{"formula": "clean Rh(111)", "case": "B atom (in B2H5; bonded to 3 H and B, and to 2 Rh of the surface; one of 2 alike) of reacted B2H6 (split into B2H5 (on Rh) and H (on Rh)), θ = 1.01 nm⁻²", "xc": "r2SCAN ΔSCF on r2SCAN+rVV10 geometries", "remark": "not checked against measurements; other products may be lower", "core-level B 1s binding-energy shift (relative to B bonded to 4 H and B in gaseous B2H6, after adding the adsorbate-free surface's work function) [eV]": -2.73, "initial-state part of the B 1s shift (relative to B bonded to 4 H and B in gaseous B2H6, after adding the adsorbate-free surface's work function) [eV]": 0.98, "final-state (screening) part of the B 1s shift (relative to B bonded to 4 H and B in gaseous B2H6, after adding the adsorbate-free surface's work function) [eV]": -3.71}
{"formula": "gas-phase addition reaction of MoOF4 with SiH2Cl2 giving Mo(SiH2ClO)ClF4", "xc": "ωB97X-D3(BJ)", "Si-Cl distance (broken bond, in the product) [Å]": 3.46, "Si-Cl Mayer bond order (broken bond, in the product)": 0.00, "Mo-Cl distance (new bond in the product) [Å]": 2.29, "Mo-Cl Mayer bond order (new bond in the product)": 1.12, "Si-O distance (new bond in the product) [Å]": 1.67, "Si-O Mayer bond order (new bond in the product)": 0.93}
{"formula": "surface reaction Al(CH3)F2* → Al(CH3)F* + F* on the Al-terminated γ-TiAl(110) surface", "xc": "rev-vdW-DF2", "remark": "this method puts whole depositions too far uphill", "reaction energy (each species adsorbed separately) [eV]": 0.43}
{"formula": "cleavage of the SBr2–O bond in gas-phase SOBr2", "xc": "CCSD(T)//ωB97X-D3(BJ)", "remark": "not checked against measurements", "bond dissociation energy at 0 K [eV]": 4.13}